crystal, space group, case, functional, remark, work function Φ [eV]
La4InTe3, I4/mmm, "(100) surface, 9.6 Å film", r2SCAN+SOC, -, 3.05
Mn2ZnC, R-3m, "(11-20) surface, 4.2 Å film", HSE06, doubtful, 3.72